Computed values

r²SCAN gives NaMg₂InS₄ (#65) an electron density-of-states effective mass of 0.41 m_e, a smallest principal value of the conduction-band effective mass tensor of 0.35 m_e, an electron effective mass in the heaviest direction of 0.49 m_e, a CB to CB+1 separation ΔE at the CBM k-point of 0.74 eV, a density of states effective mass of holes mdh of 2.97 m_e and a hole effective mass in the lightest direction of 0.54 m_e. r²SCAN predicts that Sn2TeBr2 (R-3m) has an electron density-of-states effective mass of 0.36 m_e, a smallest principal value of the conduction-band effective mass tensor of 0.20 m_e, an electron effective mass in the heaviest direction of 1.69 m_e, a CB to CB+1 separation ΔE at the CBM k-point of 0.70 eV, a density of states effective mass of holes mdh of 0.55 m_e and a hole effective mass in the lightest direction of 0.52 m_e. r²SCAN predicts that SbOBr (#129) has an electron density-of-states effective mass of 0.52 m_e, a smallest principal value of the conduction-band effective mass tensor of 0.26 m_e, an electron effective mass in the heaviest direction of 1.93 m_e, a CB to CB+1 separation ΔE at the CBM k-point of 0.40 eV, a density of states effective mass of holes mdh of 2.43 m_e and a hole effective mass in the lightest direction of 0.59 m_e. r²SCAN gives Sr₂GeO₄ (#70) an electron density-of-states effective mass of 0.41 m_e, a smallest principal value of the conduction-band effective mass tensor of 0.38 m_e, an electron effective mass in the heaviest direction of 0.46 m_e, a CB to CB+1 separation ΔE at the CBM k-point of 1.55 eV, a density of states effective mass of holes mdh of 6.14 m_e and a hole effective mass in the lightest direction of 2.82 m_e.